With MACE-MPA-0 (machine-learned potential), we obtain for the (010) surface of PdAuSn8 (C222) (5.8 Å film) a γ_surf of 0.33 J/m^2.